* gas-phase reaction Si(CH$_3$)(OH)$_3$ + H$_2$O → Si(OH)$_4$ + CH$_4$: ωB97X-D3(BJ) internuclear separation of the reacting Si–C bond in the first reactant 1.85 Å, Mayer bond index for the Si-C bond that reacts in the first reactant 1.15, net charge on the Si atom in reactant 1 by Hirshfeld partitioning 0.52 e, internuclear distance of the reacting H–O bond in the second reactant 0.96 Å, MBO of the reacting H–O bond in reactant 2 1.00
* reaction Ni(tmeda)(C2H5)Cl* + H* → Ni(tmeda)Cl* + C2H6* on Al-terminated NiAl(100), tmeda: tetramethylethylenediamine: RPBE//rev-vdW-DF2 (remark: this method puts whole depositions too far uphill; a bond is so stretched that an adsorbate may be little more than its pieces; a pose with a barely broken bond is lower) surface reaction energy ΔE, each adsorbate in its own cell -2.17 eV
* pristine GaAs(110) surface, reaction WF6 → WF5* + F* (dissociative adsorption), 1.35 nm² supercell: r2SCAN+rVV10 (remark: not checked against measurements) adsorption energy prior to reaction, negative for binding -0.51 eV, energy of reaction, from isolated reactants to product -0.38 eV
* Hf$_{0.75}$Zr$_{0.25}$O$_2$ (Pbcn, SG 60) with titanium at 6.25% of cation sites, stress-free, Hf$_{23}$Zr$_7$Ti$_2$O$_{64}$ SQS supercell, one configuration: r2SCAN+rVV10 Ti effective coordination number 5.6, average bond length of Ti 1.967 Å, Hf effective coordination number 5.8, average bond length of Hf 2.079 Å, Zr effective coordination number 5.8, average bond length of Zr 2.095 Å
* bare bixbyite Y2O3(111), reaction YCl3(py)2* + 3 H* (on O) → Y vacancy holding 3 H + YCl3(py)2(g) (py = pyridine) at a top Y atom (originally bonded to 5 O), 1.94 nm² cell: r2SCAN+rVV10 (remark: not checked against measurements; a state may be metastable) etch product desorption energy 5.98 eV
* SiF$_4$(ads) → SiF$_3$(ads) + F(ads) on NbSi$_2$(10-12) (Si termination, Cl precoverage 5.2 nm⁻²), supercell area of 1.53 nm²: harmonic transition-state theory on r2SCAN+rVV10//rev-vdW-DF2 (remark: the same calculation in rev-vdW-DF2 missed its lab check on clean surfaces' barriers) log10(k$_f$/s⁻¹) at 200 °C -0.1, log10(k$_f$/s⁻¹) at 300 °C 2.0, log10(k$_f$/s⁻¹) at 400 °C 3.4, log₁₀(k_−1/s⁻¹), reverse step, per site with θ = 1 for each reacting adsorbate, T = 300 °C 0.6, log10 of the reactive sticking coefficient at 300 °C, neglecting site blocking by the layer -10.6
* MgO, Mg-site Cu, neutral charge state, 1 unpaired electron, defect concentration 1 × 10²⁰ cm⁻³: r2SCAN + T-matrix and Boltzmann transport (remark: this method missed its lab check; leaves out scattering by the defect's spin or reorientation) mean rate of pure mass-difference scattering of phonons by defects at 2 THz 0.28 ns⁻¹, mean rate of pure mass-difference scattering of phonons by defects at 3 THz 2.0 ns⁻¹, mean rate of pure mass-difference scattering of phonons by defects at 4 THz 12 ns⁻¹, mean rate of pure mass-difference scattering of phonons by defects at 6 THz 170 ns⁻¹, mean rate of pure mass-difference scattering of phonons by defects at 8 THz 38 ns⁻¹, mean rate of pure mass-difference scattering of phonons by defects at 12 THz 18 ns⁻¹
* amorphous Ga-Zn mixed oxide with a molar Ga-to-Zn ratio of 2:1, O atom (bonded to 2 Ga and 1 Zn at 1.81 to 2.45 Å), melt-quench model no. 6, without defects: DFT-r2SCAN (remark: such values missed their lab check; a learned potential made the glass) ¹⁷O quadrupolar coupling constant C_Q 4.37 MHz, EFG asymmetry parameter η 0.74